Calculated properties

Formula  Symmetry  Method  E_form [eV atom⁻¹]
Hf5TiC2N4  C2/m  DFT (r2SCAN)  -1.76